First-principles data

At the r²SCAN level, Pd6Cu5P (Immm) shows an absorptive part of the interband relative permittivity at 3 eV of 10 and an absorptive part of the interband relative permittivity at 5 eV of 5.6.

According to r²SCAN, SrSnS2F (P4/nmm) has a K_0 of 54 GPa.

At the r²SCAN+U shifted to the HSE06 gap level, Zr11VO24 (Pmm2) shows a n_a(589 nm) of 2.21, a RI at 589 nm (along b) of 2.21 and a refractive index along the c axis at 589 nm of 2.10.

At the r²SCAN level, RbCr3Se3 (P6_3/m) shows an electron mass m* in the basal (ab) plane of 6.4 m_e and a m_e* along c of 0.41 m_e.

At the r²SCAN+rVV10 level, Y5BiTe5 (C2/m) shows a L* of 59, an a* coordinate in CIELAB color space of -1, a b* value of -8 and a C* of 8.

According to r²SCAN, RaLaZnRuO6 (Cm) has an E_hull of 54 meV per atom, a cohesive energy (E_coh) of 5.31 eV atom⁻¹, a D_calc of 7.95 g/cm3 and a ΔH_f (incl. SOC) of -2.287 eV atom⁻¹.

At the r²SCAN+rVV10 level, KAg2PSe3S (Cm) shows an electron density-of-states effective mass of 0.21 m_e, a N_C (300 K) of 2.4e+18 cm⁻³, a gap to the next-higher conduction band of 1.88 eV, a m_h of 0.49 m_e, a hole DOS effective mass of 0.48 m_e and an effective density of states in the valence band at room temperature of 8.3e+18 cm⁻³.

At the r²SCAN level, Zr4As3P (R-3m) shows a calculated energy band gap of 0.0 eV.

According to r²SCAN+U+rVV10, CrRe2O8 (C2/m) has a magnitude of the Re quadrupole coupling constant of 884 MHz and a highest nuclear quadrupole resonance frequency of rhenium of 240 MHz.

At the r²SCAN+rVV10 level, LiHSO4 (P21/c) shows a magnitude of the H quadrupole coupling constant of 0.182 MHz, a highest nuclear quadrupole resonance frequency of hydrogen of 0.143 MHz, a V_zz at the S nucleus of 3.66 ×10²¹ V/m², an EFG asymmetry parameter η at the S site of 0.36, a magnitude of the S quadrupole coupling constant of 6.13 MHz and a highest nuclear quadrupole resonance frequency of sulfur of 3.13 MHz.

At the r²SCAN level, CaNiAl3 (Pnma) (remark: metallic, and in good metals electrons carry most of the heat) shows a B/G of 1.54, a longitudinal acoustic velocity of 6.70 km s⁻¹, a shear wave velocity of 3.96 km s⁻¹, a Debye velocity of 4.38 km s⁻¹, a Debye temperature T_D of 500 K and a minimum lattice contribution to the thermal conductivity of 1.2 W/(m K).

According to r²SCAN, SrZnIn2 (Cmcm) has an absorptive part of the interband relative permittivity at 0.5 eV of 27, an absorptive part of the interband relative permittivity at 0.75 eV of 23, an absorptive part of the interband relative permittivity at 1 eV of 23, an absorptive part of the interband relative permittivity at 1.25 eV of 25, an absorptive part of the interband relative permittivity at 1.5 eV of 24 and an absorptive part of the interband relative permittivity at 2 eV of 17.

At the r²SCAN level, ScAg2Zn10 (Fmmm) shows a plasma frequency of 5.73 eV, an rms electron group velocity at E_F of 7.22 ×10⁵ m/s, a ρ_0 × λ of 11.7 ×10⁻¹⁶ Ω m², a lowest Drude plasma frequency of 5.49 eV, a maximum plasma frequency of 6.11 eV and a ρλ product along the best axis of 11.3 ×10⁻¹⁶ Ω m².

According to r²SCAN, BaNi2Ga5 (Immm) has an E_f of -0.5 eV atom⁻¹.

At the r²SCAN level, Ba2HgF6 (Immm) shows a m_e* of 0.84 m_e.

According to r²SCAN, Cu2PdAlSe4 (I-42m) has a n(Cu 3d) per atom summed over filled states of 9.6, an occupied Cu 3d band center relative to the Fermi level of -2.41 eV, a n(Pd 4d) per atom summed over filled states of 9.0, an occupied Pd 4d band center relative to the Fermi level of -2.54 eV, a n(Al 3p) per atom summed over filled states of 1.7 and a n(Se 4p) per atom summed over filled states of 4.6.